- Al9 Ba1 Sr4 in R3̄m: r2SCAN meta-GGA EFG tensor eigenvalue Vzz for Ba -3.48 ×10²¹ V/m², Ba-site field-gradient asymmetry parameter 0.00, magnitude of CQ(Ba) 19.9 MHz, highest NQR transition frequency for Ba 9.93 MHz
- metaarsenic acid (HAsO₃) in P2₁/c: r2SCAN+rVV10 shifted to the HSE06 gap refractive index n at 10° from [100] (λ = 589 nm) 1.65, refractive index along the b axis at 589 nm 1.69, refractive index at 589 nm approximately along c* 1.74
- Hf1 O4 Sn1 in I4₁/a: r2SCAN meta-GGA avg. Bader vol. (Hf) 9.7 Å³, avg. Bader vol. (Sn) 10.4 Å³, avg. Bader vol. (O) 12.0 Å³
- Cl6 Cs1 Mn1 Tm1 in P312: r2SCAN+U+rVV10 electron effective mass in the ab plane 4.4 m_0, conduction-band effective mass along c 22 m_0
- Cd5 S1 Se4 in P3m1: r2SCAN + SOC valence-band spin splitting Δv 0.00 meV, conduction band spin-splitting energy 0.00 meV, spin-splitting parameter α of the conduction band 0.06 eV Å
- In1 Ni4 Sn6 in I4̄2m: r2SCAN meta-GGA Ni–Sn nearest-neighbor distance 2.52 Å, In–Sn nearest-neighbor distance 3.11 Å
- B2 Fe5 Ga1 Nb2 in P4/mbm: r2SCAN meta-GGA spontaneous magnetization 0.17 T, electron spin polarisation at εF -21 %
- B2 O6 Ra2 Yb1 in C2/m: r2SCAN meta-GGA plasma frequency ωp 0.58 eV, RMS Fermi velocity 1.63 ×10⁵ m/s, product of electrical resistivity ρ and carrier mean free path λ 523 ×10⁻¹⁶ Ω m², minimum unscreened plasma frequency 0.52 eV, maximum plasma frequency 0.69 eV, ρλ product along the best axis 430 ×10⁻¹⁶ Ω m²
- stannous fluoride (SnF₂) in Cc: r2SCAN+rVV10 (remark: elastically unstable) crystal density 5.08 g/cm^3 [experiment: SnF2 (C2/c): density 4.85 g/cm³ (293 K)]
- Al1 Cu4 Pd5 in P4/mmm: r2SCAN meta-GGA reflectance at 450 nm 56 %, reflectance at 550 nm 61 %, reflectance at 633 nm 65 %, reflectance at 650 nm 66 %
- Ca2 O11 P3 V1 in P2₁/c: r2SCAN+U 3d orbital population per V atom (occupied states) 3.0, centroid of the occupied V 3d PDOS (E_VBM = 0) -1.98 eV, 3p orbital population per P atom (occupied states) 1.1, centroid of the occupied P 3p PDOS (E_VBM = 0) -6.28 eV, 2p orbital population per O atom (occupied states) 5.1, centroid of the occupied O 2p PDOS (E_VBM = 0) -4.03 eV
- MoH₅C₉O₃F₃ in P1: r2SCAN+rVV10 hole effective mass at 2° from the c axis 20 m_0, hole mass 10° off the a-axis 46 m_0
- Al1 Ga3 V12 in Pmmm: r2SCAN meta-GGA orbital-resolved DOS at EF for V 3d (eV⁻¹ per V atom) 0.81, orbital-resolved DOS at EF for Ga 4s (eV⁻¹ per Ga atom) 0.015, orbital-resolved DOS at EF for Ga 4p (eV⁻¹ per Ga atom) 0.20, orbital-resolved DOS at EF for Al 3p (eV⁻¹ per Al atom) 0.19
- Al5 Ca1 Pt1 in P4/mmm: r2SCAN meta-GGA resistivity–mean free path product along the worst axis 27.7 ×10⁻¹⁶ Ω m²
- Sb1 Se3 Sn2 in Immm: r2SCAN+rVV10 C_abs/V of a small sphere in water (400–700 nm) 9.8 μm²/μm³, C_abs/V of a small sphere in water (700–1350 nm) 3.6 μm²/μm³
- As4 Ca2 Ir1 Rh3 in P4̄m2: HSE06 hybrid DFT computed E_gap 0.00 eV